When NaHS (space group P4/nmm) is calculated with a learned potential, harmonic, on a structure that the potential relaxed and DFT didn't, the lowest zone-center optical phonon frequency (MLIP, imaginary shown as negative) is 70 cm⁻¹, the maximum phonon frequency at Γ from a machine-learned interatomic potential (no NAC) is 2701 cm⁻¹, the phonon ω_min over cell-doubling q (ML potential, < 0 if imaginary) is 27 cm⁻¹, the frequency of the most unstable phonon mode with a machine-learned interatomic potential (negative, or 0 if all modes are stable) is -24 cm⁻¹ and the highest phonon frequency from a machine-learned interatomic potential is 2714 cm⁻¹.

When HfTiN2 (space group R-3m) is calculated with a learned potential, harmonic, on a structure that the potential relaxed and DFT didn't, the lowest zone-center optical phonon frequency (MLIP, imaginary shown as negative) is 177 cm⁻¹, the maximum phonon frequency at Γ from a machine-learned interatomic potential (no NAC) is 568 cm⁻¹, the phonon ω_min over cell-doubling q (ML potential, < 0 if imaginary) is 97 cm⁻¹, the frequency of the most unstable phonon mode with a machine-learned interatomic potential (negative, or 0 if all modes are stable) is 0 cm⁻¹, the highest phonon frequency from a machine-learned interatomic potential is 580 cm⁻¹ and the mean phonon frequency ⟨ω⟩ (MLIP) is 364 cm⁻¹.

We ran PET-OMat, harmonic (on a structure that the potential relaxed and DFT didn't) on LaNi5H3 (space group P6mm) (element: H) and found that its lowest zone-center optical phonon frequency (MLIP, imaginary shown as negative) is 62 cm⁻¹, its maximum phonon frequency at Γ from a machine-learned interatomic potential (no NAC) is 1535 cm⁻¹, its phonon ω_min over cell-doubling q (ML potential, < 0 if imaginary) is 37 cm⁻¹, its frequency of the most unstable phonon mode with a machine-learned interatomic potential (negative, or 0 if all modes are stable) is 0 cm⁻¹, its highest phonon frequency from a machine-learned interatomic potential is 1541 cm⁻¹ and its mean phonon frequency ⟨ω⟩ (MLIP) is 454 cm⁻¹.

When Na2Sn2O3 (space group P1) (element: Na) is calculated with a learned potential, harmonic, on a structure that the potential relaxed and DFT didn't, the lowest zone-center optical phonon frequency (MLIP, imaginary shown as negative) is 106 cm⁻¹, the maximum phonon frequency at Γ from a machine-learned interatomic potential (no NAC) is 643 cm⁻¹, the phonon ω_min over cell-doubling q (ML potential, < 0 if imaginary) is 27 cm⁻¹, the frequency of the most unstable phonon mode with a machine-learned interatomic potential (negative, or 0 if all modes are stable) is 0 cm⁻¹, the highest phonon frequency from a machine-learned interatomic potential is 714 cm⁻¹ and the mean phonon frequency ⟨ω⟩ (MLIP) is 253 cm⁻¹.

When RbMgF3 (space group Pm-3m) is calculated with a learned potential, harmonic, on a structure that the potential relaxed and DFT didn't, the lowest zone-center optical phonon frequency (MLIP, imaginary shown as negative) is 160 cm⁻¹, the maximum phonon frequency at Γ from a machine-learned interatomic potential (no NAC) is 419 cm⁻¹, the phonon ω_min over cell-doubling q (ML potential, < 0 if imaginary) is 105 cm⁻¹, the frequency of the most unstable phonon mode with a machine-learned interatomic potential (negative, or 0 if all modes are stable) is 0 cm⁻¹, the highest phonon frequency from a machine-learned interatomic potential is 524 cm⁻¹ and the mean phonon frequency ⟨ω⟩ (MLIP) is 257 cm⁻¹.

We ran a learned potential, harmonic, on a structure that the potential relaxed and DFT didn't on Tl2GeS3 (space group Cmc2_1) and found that its lowest zone-center optical phonon frequency (MLIP, imaginary shown as negative) is 17 cm⁻¹, its maximum phonon frequency at Γ from a machine-learned interatomic potential (no NAC) is 419 cm⁻¹, its phonon ω_min over cell-doubling q (ML potential, < 0 if imaginary) is -23 cm⁻¹, its frequency of the most unstable phonon mode with a machine-learned interatomic potential (negative, or 0 if all modes are stable) is -26 cm⁻¹ and its highest phonon frequency from a machine-learned interatomic potential is 438 cm⁻¹.

We ran PET-MAD, harmonic, on a structure that the potential relaxed and DFT didn't on YAg2Zn3 (space group P6/mmm) (element: Y) and found that its lowest zone-center optical phonon frequency (MLIP, imaginary shown as negative) is 42 cm⁻¹, its maximum phonon frequency at Γ from a machine-learned interatomic potential (no NAC) is 226 cm⁻¹, its phonon ω_min over cell-doubling q (ML potential, < 0 if imaginary) is 41 cm⁻¹, its frequency of the most unstable phonon mode with a machine-learned interatomic potential (negative, or 0 if all modes are stable) is 0 cm⁻¹, its highest phonon frequency from a machine-learned interatomic potential is 242 cm⁻¹ and its mean phonon frequency ⟨ω⟩ (MLIP) is 121 cm⁻¹.

We ran a learned potential, harmonic, on a structure that the potential relaxed and DFT didn't on potarite (PdHg) (space group P4/mmm) and found that its lowest zone-center optical phonon frequency (MLIP, imaginary shown as negative) is 135 cm⁻¹, its maximum phonon frequency at Γ from a machine-learned interatomic potential (no NAC) is 172 cm⁻¹, its phonon ω_min over cell-doubling q (ML potential, < 0 if imaginary) is 46 cm⁻¹, its frequency of the most unstable phonon mode with a machine-learned interatomic potential (negative, or 0 if all modes are stable) is 0 cm⁻¹, its highest phonon frequency from a machine-learned interatomic potential is 178 cm⁻¹ and its mean phonon frequency ⟨ω⟩ (MLIP) is 110 cm⁻¹.

We ran PET-MAD, harmonic (on a structure that the potential relaxed and DFT didn't) on Ca2InS2Br3 (space group C2/m) and found that its lowest zone-center optical phonon frequency (MLIP, imaginary shown as negative) is 25 cm⁻¹, its maximum phonon frequency at Γ from a machine-learned interatomic potential (no NAC) is 351 cm⁻¹, its phonon ω_min over cell-doubling q (ML potential, < 0 if imaginary) is 11 cm⁻¹, its frequency of the most unstable phonon mode with a machine-learned interatomic potential (negative, or 0 if all modes are stable) is 0 cm⁻¹, its highest phonon frequency from a machine-learned interatomic potential is 357 cm⁻¹ and its mean phonon frequency ⟨ω⟩ (MLIP) is 153 cm⁻¹.

When CaSc2O4 (space group Fd-3m) is calculated with a learned potential, harmonic, on a structure that the potential relaxed and DFT didn't, the lowest zone-center optical phonon frequency (MLIP, imaginary shown as negative) is 167 cm⁻¹, the maximum phonon frequency at Γ from a machine-learned interatomic potential (no NAC) is 646 cm⁻¹, the phonon ω_min over cell-doubling q (ML potential, < 0 if imaginary) is 93 cm⁻¹, the frequency of the most unstable phonon mode with a machine-learned interatomic potential (negative, or 0 if all modes are stable) is 0 cm⁻¹, the highest phonon frequency from a machine-learned interatomic potential is 729 cm⁻¹ and the mean phonon frequency ⟨ω⟩ (MLIP) is 366 cm⁻¹.

When Cs4(N3)3Br (space group Im-3) is calculated with a learned potential, harmonic, on a structure that the potential relaxed and DFT didn't, the lowest zone-center optical phonon frequency (MLIP, imaginary shown as negative) is 35 cm⁻¹, the maximum phonon frequency at Γ from a machine-learned interatomic potential (no NAC) is 2063 cm⁻¹, the phonon ω_min over cell-doubling q (ML potential, < 0 if imaginary) is 32 cm⁻¹, the frequency of the most unstable phonon mode with a machine-learned interatomic potential (negative, or 0 if all modes are stable) is 0 cm⁻¹, the highest phonon frequency from a machine-learned interatomic potential is 2095 cm⁻¹ and the mean phonon frequency ⟨ω⟩ (MLIP) is 407 cm⁻¹.

We ran a learned potential, harmonic, on a structure that the potential relaxed and DFT didn't on LiZr2MoIn2 (space group P4/mmm) and found that its lowest zone-center optical phonon frequency (MLIP, imaginary shown as negative) is 61 cm⁻¹, its maximum phonon frequency at Γ from a machine-learned interatomic potential (no NAC) is 333 cm⁻¹, its phonon ω_min over cell-doubling q (ML potential, < 0 if imaginary) is 37 cm⁻¹, its frequency of the most unstable phonon mode with a machine-learned interatomic potential (negative, or 0 if all modes are stable) is 0 cm⁻¹, its highest phonon frequency from a machine-learned interatomic potential is 337 cm⁻¹ and its mean phonon frequency ⟨ω⟩ (MLIP) is 163 cm⁻¹.

When KAgTe (space group P4/nmm) (element: Ag) is calculated with PET-OMAD, harmonic (on a structure that the potential relaxed and DFT didn't), the lowest zone-center optical phonon frequency (MLIP, imaginary shown as negative) is 25 cm⁻¹, the maximum phonon frequency at Γ from a machine-learned interatomic potential (no NAC) is 134 cm⁻¹, the phonon ω_min over cell-doubling q (ML potential, < 0 if imaginary) is 14 cm⁻¹, the frequency of the most unstable phonon mode with a machine-learned interatomic potential (negative, or 0 if all modes are stable) is 0 cm⁻¹, the highest phonon frequency from a machine-learned interatomic potential is 144 cm⁻¹ and the mean phonon frequency ⟨ω⟩ (MLIP) is 87 cm⁻¹.

When YSnGe (space group Cmcm) (element: Sn) is calculated with a learned potential, harmonic, on a structure that the potential relaxed and DFT didn't, the lowest zone-center optical phonon frequency (MLIP, imaginary shown as negative) is 64 cm⁻¹, the maximum phonon frequency at Γ from a machine-learned interatomic potential (no NAC) is 210 cm⁻¹, the phonon ω_min over cell-doubling q (ML potential, < 0 if imaginary) is 46 cm⁻¹, the frequency of the most unstable phonon mode with a machine-learned interatomic potential (negative, or 0 if all modes are stable) is 0 cm⁻¹, the highest phonon frequency from a machine-learned interatomic potential is 210 cm⁻¹ and the mean phonon frequency ⟨ω⟩ (MLIP) is 131 cm⁻¹.

When KBaAu4 (space group P6/mmm) (element: Au) is calculated with a learned potential, harmonic, on a structure that the potential relaxed and DFT didn't, the lowest zone-center optical phonon frequency (MLIP, imaginary shown as negative) is 43 cm⁻¹, the maximum phonon frequency at Γ from a machine-learned interatomic potential (no NAC) is 143 cm⁻¹, the phonon ω_min over cell-doubling q (ML potential, < 0 if imaginary) is 14 cm⁻¹, the frequency of the most unstable phonon mode with a machine-learned interatomic potential (negative, or 0 if all modes are stable) is 0 cm⁻¹, the highest phonon frequency from a machine-learned interatomic potential is 144 cm⁻¹ and the mean phonon frequency ⟨ω⟩ (MLIP) is 83 cm⁻¹.

We ran PET-OMAD, harmonic (on a structure that the potential relaxed and DFT didn't) on TaGeB (space group Cmcm) (element: Ge) and found that its lowest zone-center optical phonon frequency (MLIP, imaginary shown as negative) is 126 cm⁻¹, its maximum phonon frequency at Γ from a machine-learned interatomic potential (no NAC) is 761 cm⁻¹, its phonon ω_min over cell-doubling q (ML potential, < 0 if imaginary) is 71 cm⁻¹, its frequency of the most unstable phonon mode with a machine-learned interatomic potential (negative, or 0 if all modes are stable) is 0 cm⁻¹, its highest phonon frequency from a machine-learned interatomic potential is 765 cm⁻¹ and its mean phonon frequency ⟨ω⟩ (MLIP) is 286 cm⁻¹.

When NbP5O15 (space group P1) is calculated with a learned potential, harmonic, on a structure that the potential relaxed and DFT didn't, the lowest zone-center optical phonon frequency (MLIP, imaginary shown as negative) is 68 cm⁻¹, the maximum phonon frequency at Γ from a machine-learned interatomic potential (no NAC) is 1382 cm⁻¹, the phonon ω_min over cell-doubling q (ML potential, < 0 if imaginary) is 26 cm⁻¹, the frequency of the most unstable phonon mode with a machine-learned interatomic potential (negative, or 0 if all modes are stable) is 0 cm⁻¹, the highest phonon frequency from a machine-learned interatomic potential is 1412 cm⁻¹ and the mean phonon frequency ⟨ω⟩ (MLIP) is 553 cm⁻¹.

We ran a learned potential, harmonic, on a structure that the potential relaxed and DFT didn't on Na3LiS2O8 (space group C2/m) and found that its lowest zone-center optical phonon frequency (MLIP, imaginary shown as negative) is 34 cm⁻¹, its maximum phonon frequency at Γ from a machine-learned interatomic potential (no NAC) is 1237 cm⁻¹, its phonon ω_min over cell-doubling q (ML potential, < 0 if imaginary) is -26 cm⁻¹, its frequency of the most unstable phonon mode with a machine-learned interatomic potential (negative, or 0 if all modes are stable) is -26 cm⁻¹ and its highest phonon frequency from a machine-learned interatomic potential is 1272 cm⁻¹.

We ran a learned potential, harmonic, on a structure that the potential relaxed and DFT didn't on Sr6In4Pb (space group P4/mmm) and found that its lowest zone-center optical phonon frequency (MLIP, imaginary shown as negative) is 24 cm⁻¹, its maximum phonon frequency at Γ from a machine-learned interatomic potential (no NAC) is 135 cm⁻¹, its phonon ω_min over cell-doubling q (ML potential, < 0 if imaginary) is 14 cm⁻¹, its frequency of the most unstable phonon mode with a machine-learned interatomic potential (negative, or 0 if all modes are stable) is 0 cm⁻¹, its highest phonon frequency from a machine-learned interatomic potential is 137 cm⁻¹ and its mean phonon frequency ⟨ω⟩ (MLIP) is 85 cm⁻¹.

When Bi2ICl (space group Cm) is calculated with PET-MAD, harmonic (on a structure that the potential relaxed and DFT didn't), the lowest zone-center optical phonon frequency (MLIP, imaginary shown as negative) is 21 cm⁻¹, the maximum phonon frequency at Γ from a machine-learned interatomic potential (no NAC) is 198 cm⁻¹, the phonon ω_min over cell-doubling q (ML potential, < 0 if imaginary) is -24 cm⁻¹, the frequency of the most unstable phonon mode with a machine-learned interatomic potential (negative, or 0 if all modes are stable) is -24 cm⁻¹ and the highest phonon frequency from a machine-learned interatomic potential is 198 cm⁻¹.

When Li2MgAu3 (space group P-3m1) (element: Au) is calculated with a learned potential, harmonic, on a structure that the potential relaxed and DFT didn't, the lowest zone-center optical phonon frequency (MLIP, imaginary shown as negative) is 56 cm⁻¹, the maximum phonon frequency at Γ from a machine-learned interatomic potential (no NAC) is 382 cm⁻¹, the phonon ω_min over cell-doubling q (ML potential, < 0 if imaginary) is 31 cm⁻¹, the frequency of the most unstable phonon mode with a machine-learned interatomic potential (negative, or 0 if all modes are stable) is 0 cm⁻¹, the highest phonon frequency from a machine-learned interatomic potential is 388 cm⁻¹ and the mean phonon frequency ⟨ω⟩ (MLIP) is 194 cm⁻¹.

When Zr2As3Se (space group P4mm) is calculated with a learned potential, harmonic, on a structure that the potential relaxed and DFT didn't, the lowest zone-center optical phonon frequency (MLIP, imaginary shown as negative) is 100 cm⁻¹, the maximum phonon frequency at Γ from a machine-learned interatomic potential (no NAC) is 249 cm⁻¹, the phonon ω_min over cell-doubling q (ML potential, < 0 if imaginary) is 57 cm⁻¹, the frequency of the most unstable phonon mode with a machine-learned interatomic potential (negative, or 0 if all modes are stable) is 0 cm⁻¹, the highest phonon frequency from a machine-learned interatomic potential is 252 cm⁻¹ and the mean phonon frequency ⟨ω⟩ (MLIP) is 169 cm⁻¹.

We ran PET-MAD, harmonic (on a structure that the potential relaxed and DFT didn't) on LaYIr2H4 (space group Amm2) (element: H) and found that its lowest zone-center optical phonon frequency (MLIP, imaginary shown as negative) is 93 cm⁻¹, its maximum phonon frequency at Γ from a machine-learned interatomic potential (no NAC) is 1817 cm⁻¹, its phonon ω_min over cell-doubling q (ML potential, < 0 if imaginary) is 46 cm⁻¹, its frequency of the most unstable phonon mode with a machine-learned interatomic potential (negative, or 0 if all modes are stable) is 0 cm⁻¹, its highest phonon frequency from a machine-learned interatomic potential is 1846 cm⁻¹ and its mean phonon frequency ⟨ω⟩ (MLIP) is 638 cm⁻¹.

When NaTi2CO2 (space group P-3m1) is calculated with PET-MAD, harmonic (on a structure that the potential relaxed and DFT didn't), the lowest zone-center optical phonon frequency (MLIP, imaginary shown as negative) is 176 cm⁻¹, the maximum phonon frequency at Γ from a machine-learned interatomic potential (no NAC) is 654 cm⁻¹, the phonon ω_min over cell-doubling q (ML potential, < 0 if imaginary) is 72 cm⁻¹, the frequency of the most unstable phonon mode with a machine-learned interatomic potential (negative, or 0 if all modes are stable) is 0 cm⁻¹, the highest phonon frequency from a machine-learned interatomic potential is 664 cm⁻¹ and the mean phonon frequency ⟨ω⟩ (MLIP) is 366 cm⁻¹.